Computed values

- HfNiP in P-6m2: PBEsol+DMFT largest persistent d-electron local moment in the paramagnet 0.023 μ_B, maximum equal-time d-shell moment 0.984 μ_B, mass enhancement m*/m 1.067
- tetragonal Ag2Al8RhTi in P422, no. 89, constrained to the TiRhCu2Al8 lattice: PBEsol+DMFT largest persistent d-electron local moment in the paramagnet 0.298 μ_B, maximum equal-time d-shell moment 1.677 μ_B, mass enhancement m*/m 1.093
- trigonal PtS6SnTi in P3m1, no. 156: PBEsol+DMFT largest persistent d-electron local moment in the paramagnet 0.000 μ_B, maximum equal-time d-shell moment 1.425 μ_B
- trigonal CSe2TaV in P3m1, no. 156, -0.75% (11-20) biaxial strain: PBEsol+DMFT largest persistent d-electron local moment in the paramagnet 0.102 μ_B, maximum equal-time d-shell moment 1.782 μ_B, mass enhancement m*/m 1.121
- tetragonal Nb2Ni2Y in I4/mmm, no. 139: PBEsol+DMFT largest persistent d-electron local moment in the paramagnet 0.211 μ_B, maximum equal-time d-shell moment 1.781 μ_B, mass enhancement m*/m 1.199
- WC-type NNb, under +2.4% shear between [11-20] and [0001]: PBEsol+DMFT largest persistent d-electron local moment in the paramagnet 0.000 μ_B, maximum equal-time d-shell moment 1.568 μ_B
- orthorhombic F4LiRh in Cmmm, no. 65, uniaxial strain ε = -1.2% along [010]: PBEsol+DMFT largest persistent d-electron local moment in the paramagnet 0.025 μ_B, maximum equal-time d-shell moment 0.786 μ_B
- tetragonal CoNi2 in I4/mmm, no. 139, -0.5% (001) biaxial strain: PBEsol+DMFT largest persistent d-electron local moment in the paramagnet 1.091 μ_B, maximum equal-time d-shell moment 1.688 μ_B, mass enhancement m*/m 2.465